Simulation summary

alpha-quartz SiO2 (P3221), Ge on Si's site next to interstitial Li, in its lowest form at each charge by r²SCAN (remark: not checked against measurements) => relaxation volume at charge -1, Fermi level at the top of the valence band 37.1 Å^3, defect relaxation volume in charge state -1 at EF = E_CBM 22.2 Å^3, ∂E^f/∂ε_biax, (001) plane, tensile ε > 0, q = -1, EF = VBM -186 meV/%, strain sensitivity of the defect formation energy under [100] uniaxial tensile stress, signed minimum over orientations (q = -1, Fermi level at VBM) -106 meV/%, max ∂E_form/∂ε for [100] uniaxial stress, tension positive, maximum taken over orientations, charge state q = -1, εF = VBM -29 meV/%
monoclinic hafnium oxide (P21/c), sulfur on the oxygen site neighboring a copper interstitial, ground-state configuration in each charge state by HSE06 (remark: not checked against measurements) => relaxation volume at charge -1, Fermi level at the top of the valence band 20.3 Å^3, defect relaxation volume in charge state -1 at EF = E_CBM 20.2 Å^3, ∂E^f/∂ε_biax, (001) plane, tensile ε > 0, q = -1, EF = VBM -285 meV/%, formation energy change per unit tensile strain under [100] uniaxial stress, q = -1, EF at the valence band maximum -204 meV/%